Simulation summary

harmonic transition-state theory on optB88-vdW//rev-vdW-DF2 predicts that Al(CH3)2Cl(ads) → Al(CH3)Cl(ads) + CH3(ads) on mixed-terminated (Al/Ru) RuAl(110) (remark: the same calculation in rev-vdW-DF2 missed its lab check on barriers; it probably has a faster way to split) has a log10 of the forward rate coefficient in s⁻¹ at 200 °C of 11.6, a log10 of the forward rate coefficient in s⁻¹ at 300 °C of 11.8, a log10 of the forward rate coefficient in s⁻¹ at 400 °C of 11.9, a base-10 logarithm of the per-site reverse rate constant in s⁻¹ at 300 °C and unit coverages of 10.3 and a log10 of the reactive uptake coefficient per gas-surface collision at T = 300 °C of 0.0.
r²SCAN gives beryllium- and tin-codoped wurtzite GaN, with 12.5% and 12.5% of cation sites occupied, respectively (cell relaxed to zero stress, single Ga36Be6Sn6N48 SQS, lowest-energy polarization inversion path found with no imposed uniformity, 48 f.u.) (remark: not checked against measurements) a barrier height for polarization switching of 103.6 meV per formula unit.
LDA predicts that tetragonal (P42/nmc) Hf0.5Zr0.5O2 co-doped with 3.12 at.% Ca and 6.25 at.% Ta (cation basis) (fully relaxed, single Zr15Hf14Ta2CaO64 SQS) (remark: not checked against measurements; the tetragonal cell is distorted, and is tetragonal only on average) has an average high-frequency dielectric constant ε∞ of 5.41.
HSE06 predicts that a regular Si–O bond near the SiO2/Al0.25Ga0.75N interface on the polar faces (1.6 Å into the amorphous SiO2 from interface 1, the metal face, (0001), of Al0.25Ga0.75N against SiO2, total charge 0, reaction: Si-O + H2O → Si-OH + H-O) (remark: one path at one site in one model; the molecule starts bonded to another atom; may include a change elsewhere in the stack; not checked against measurements) has an Ea,fwd of 1.95 eV and a reaction energy ΔEr (EFS − EIS) of -1.12 eV.
optB88-vdW//rev-vdW-DF2 predicts that the reaction Ni(CH2CHCH2)(Cp)* → Ni(cyclo[CCHCHCHCH])(CH2CHCH2)* + H* on Ni-terminated δ-Ni2Si(100) (axes b < a < c) precovered with 13.4 Si per nm² (lateral cell area: 1.05 nm²) (remark: the same calculation in rev-vdW-DF2 missed its lab check on clean surfaces' barriers; the surface itself rearranges; DFT didn't follow the whole path) has a transition-state energy relative to the adsorbed reactant of 1.27 eV and an apparent activation energy relative to the gas-phase reactant of -1.06 eV.
r²SCAN predicts that an Ir atom dissolved interstitially in amorphous LaAlO3 (q = 0, average of the lowest-energy sites of the cells) (remark: this method missed its lab check; a learned potential made the glass) has a NN distance around Ir of 1.98 Å.
r²SCAN + transition-state theory gives hydrogen interstitial (H_i) in amorphous In-Zn oxide with In:Zn = 1:3 (153-atom model no. 4) (remark: a learned potential made the glass; the activation energy is too high, to judge by measurements) a log D0 (base 10, D0 in cm²/s) from the Arrhenius relation D = D0 exp(-Ea/kT), q = +1, 100 to 400 °C of -1.3.
r²SCAN on HSE06 geometries gives a Mo-on-Si substitution (Mo(Si)) in 3C-SiC (3C polytype, charge +1, spin 1/2, about D2d symmetry, nucleus: Mo with 4 C at 1.98 Å, part of the defect and with the most spin) a Voronoi atomic spin population ρ of 0.768 electrons.